Calculated properties

Task: estimate the HSE06@PBE result for anatase HfO2.
Answer: theoretical band gap 6.30 eV
In experiments on HfO2 (phase not stated), the band gap is 5.8 eV (approximate value).